Within HSE, Fe₅Pb in P3̄m1 is found to have a computed Eg of 0.00 eV.
Hf₂Ir in I4/mmm was studied in r²SCAN, where its mass density equals 16.32 g/cm³, its ⟨dNN⟩ equals 2.830 Å, its lattice parameter a equals 3.244 Å and its mean Hf-site bond distance (CN = 14) equals 3.102 Å.
Within GGA-PBEsol, Cs₂Ca₂AsP in P4mm is found to have a me* of 0.51 m_0.
Ti₃InN in Pmmm (on the lattice of Zr3InN) was studied in r²SCAN, where its ⟨dNN⟩ equals 2.353 Å and its mean Ti-site bond distance (CN = 2) equals 2.148 Å.
SnO₂ in Ibam was studied in r²SCAN, where its maximum phonon frequency at Γ (simulation cell) equals 886.0 cm-1.
Within DD-RSH-CAM, CaSn₂Se₃ in Immm (+0.75% shear strain between [001] and [010]) is found to have a computed smallest direct gap of 0.876 eV.
Within optB88-vdW+U, CsRbLi₂Zn₂O₄ in C222 (+1% uniaxial strain along [001]) is found to have a computed Eg of 2.74 eV.
Within HSE, TiAg₂Al₃ in Pm is found to have a computed Eg of 0.00 eV.
Within SOGGA, Al₃P₂Sb in I4̄m2 (+2% biaxial strain in the (001) plane, other dimensions held) is found to have a ΔE vs. the undeformed cell of 9.105 meV atom⁻¹ and an average in-plane normal stress (+ tensile, − compressive) of 3.108 GPa.
Within MACE-MPA-0 (machine-learned potential), HfNbN in Pmn2₁ is found to have an atomic volume of 14.5 Å3/atom.
RbAsCl₂F₂ in C2 was studied in HSE, where its computed Eg equals 5.44 eV.
Ba₂ZrSnO₆ in Fm3̄m was studied in GGA-PBEsol, where its enthalpy of formation equals -2.87 eV per atom.
Within GGA-PBEsol, TiTa₂W₃ in P4/mmm is found to have an electronic density of states near the Fermi level (within about 0.2 eV) of 1.032 states/eV per atom, a polycrystalline shear modulus in the Voigt-Reuss-Hill approximation of 68.35 GPa, an E_VRH of 187.3 GPa, a C11 of 348.0 GPa, a C12 of 185.3 GPa and a C13 of 189.2 GPa.
Within MS1, MgSc3Pd2 in P4/mmm is found to have an atomic volume of 19.6 Å3/atom.
Within HISS+SOC, La₆LuScO₂ in Fm3̄m (-1% biaxial strain in the (001) plane) is found to have an atomic volume of 27.4 Å3/atom.
Within r²SCAN, Sn₃Si₇ in I4̄m2 (at 1 GPa) is found to have an atomic volume of 23.7 Å3/atom.
TiVMoPt in F4̄3m was studied in HSE, where its computed Eg equals 0.00 eV.
B₂PBi in R3m was studied in DFT-LDA, where its enthalpy of formation equals 0.40 eV per atom.
Fe₂Co₃Ge in P3̄m1 (-1% uniaxial strain along [0001]) was studied in GGA-PBEsol, where its net spin moment equals 1.62 Bohr magnetons per atom.
Ba₃SSe₂ in P3̄m1 was studied in DFT-LDA, where its computed smallest direct gap equals 1.973 eV.
Within MACE-MPA-0 (machine-learned potential), K₂ScO₆Cl in Fm3̄m is found to have a minimum optical phonon frequency ω_min at the Γ point (imaginary modes negative) of -340.4 cm-1.
delafossite YCuO2 in R-3m was studied in AM05, where its atomic volume equals 15.2 Å3/atom.
Within r2SCAN+D3(BJ), MoVS₃Te in P3m1 is found to have a minimum optical phonon frequency ω_min at the Γ point (imaginary modes negative) of 27.90 cm-1.
Sn₇S₂Se₂Te₃ in R3̄m was studied in DFT-LDA (remark: doubtful: it includes the strain energy of another functional's geometry), where its enthalpy of formation equals -0.37 eV per atom.
InSi₅ in P4/mmm was studied in GGA-PBEsol, where its computed Eg equals 0.00 eV.
Mg₄ZnCd₃Hg₄ in P4̄3m was studied in GGA-PBEsol, where its minimum optical phonon frequency ω_min at the Γ point (imaginary modes negative) equals 24.03 cm-1.
Within optPBE-vdW, H2AsPZrO6 in P3 is found to have a computed Eg of 4.57 eV.
Cu5InSb in P4/mmm was studied in PET-OMat-S (machine-learned potential), where its minimum optical phonon frequency ω_min at the Γ point (imaginary modes negative) equals 72.76 cm-1.
Cs₂ZnSnTe₄ in I4̄2m was studied in PET-OMat-S (machine-learned potential) (remark: without LO-TO splitting), where its top zone-centre optical mode equals 191 cm-1.
Cd₄SSe₂Te in R3m (-1% biaxial strain in the (10-10) plane) was studied in MACE-MPA-0 (machine-learned potential), where its minimum optical phonon frequency ω_min at the Γ point (imaginary modes negative) equals 25.04 cm-1.
ZnSbI in Cmcm was studied in rVV10, where its compression modulus equals 23 GPa.
Within GGA-PBEsol, scheelite SrWO₄ in I4₁/a is found to have an atomic volume of 14.4 Å3/atom.